r2SCAN+rVV10 gives Hf(NMe2)4 adsorbed on Ru(0001), with a quarter layer of O in hcp hollows (2×2) (not dissociated, surface concentration 0.99E14 cm-2) (remark: not checked against measurements) an adsorption energy (negative if bound) of -3.23 eV.
RPBE-D3//r2SCAN+rVV10 gives trifluoroacetylacetone (enol) adsorbed on α-quartz SiO2(0001) with 9.7 geminal silanols per nm² (not dissociated, surface concentration 0.70E14 cm-2) (remark: the same calculation in r2SCAN+rVV10 missed its lab check) an adsorption energy (negative if bound) of -0.42 eV.
RPA+rSE@PBEsol//r2SCAN+rVV10 predicts that CH4 adsorbed on the hydroxylated monoclinic ZrO2 (-111) surface (4.5 bridging OH/nm²) (not dissociated, surface concentration 0.75E14 cm-2) (remark: not checked against measurements) has an adsorption energy (negative if bound) of -0.26 eV.
r2SCAN+rVV10 gives CoCp(CO)2 adsorbed on bare Cu2O(111) (not dissociated, surface concentration 0.81E14 cm-2) (remark: not checked against measurements; the surface is metastable, as it has a lower form; a bond of the surface opens) an adsorption energy (negative if bound) of -1.85 eV.
rev-vdW-DF2//r2SCAN+rVV10 predicts that SiMe2Cl2 adsorbed on Si(100)-(2×1), with one Cl on each dimer atom (not dissociated, surface concentration 0.85E14 cm-2) (remark: not checked against measurements) has an adsorption energy (negative if bound) of -0.28 eV.
r2SCAN+rVV10 predicts that TiCl4 at the mono-H-terminated Ge(111) surface, one H per topmost Ge (not dissociated, surface concentration 0.80E14 cm-2) (remark: not checked against measurements; the gap nearly closes, so it's sensitive to the cell and method) has an adsorption energy (negative if bound) of -0.31 eV.
HSE06-D3//r2SCAN+rVV10 gives HfCp2Cl2 adsorbed on bare α-MoO3(010) (coverage 0.77 per nm², intact) (remark: not checked against measurements; the gap nearly closes, so it's sensitive to the cell and method) an adsorption energy (negative if bound) of -0.66 eV.
r2SCAN+rVV10 predicts that SiH4 on OH-terminated 4H-SiC(0001), all top-layer Si dangling bonds capped by OH (not dissociated, surface concentration 1.02E14 cm-2) (remark: not checked against measurements; an idealized termination) has an adsorption energy (negative if bound) of -0.20 eV.
ωB97M-V//r2SCAN+rVV10 predicts that HCl/a-HfO2 (6.7 F nm⁻²) (not dissociated, surface concentration 0.84E14 cm-2) (remark: not checked against measurements; one small patch, and a learned potential made the glass; the surface is metastable, as it has a lower form; at best metastable, as a reacted form is lower in r2SCAN+rVV10) has an adsorption energy (negative if bound) of -0.59 eV.
RPBE-D3//r2SCAN+rVV10 gives HCOOH adsorbed on Si0.5Ge0.5(100)-(2×1), with one Cl on each dimer atom (coverage 0.82 per nm², intact) (remark: not checked against measurements; one random arrangement of the alloy) an adsorption energy (negative if bound) of -0.25 eV.
RPBE-D3//r2SCAN+rVV10 predicts that HfCl4 on AlN(0001) terminated by a 3:1 mix of NH2 and NH3 on the top Al atoms (not dissociated, surface concentration 1.00E14 cm-2) (remark: not checked against measurements; the slab has an unscreened polarization field) has an adsorption energy (negative if bound) of -1.36 eV.
HSE06-D3//r2SCAN+rVV10 predicts that TaCl5 adsorbed on bare InP(110) (coverage 0.68 per nm², intact) (remark: the same calculation in r2SCAN+rVV10 missed its lab check) has an adsorption energy (negative if bound) of -2.12 eV.